Crystal; Space group; System; Functional; Surface energy σ [J/m²]
Cr5 Se8 Zn1; F-43m, No. 216; (110) surface; r2SCAN meta-GGA; 0.7